fcc Cu, uniaxial ε_[001] = +3%, ε⊥ = 0; r2SCAN meta-GGA; mean density of states in a window of roughly ±0.2 eV centred on EF 0.288 states/eV per atom; average Fermi velocity 11.42 10⁵ m/s; E_strain 5.774 meV per atom; uniaxial stress (tension positive) 5.630 GPa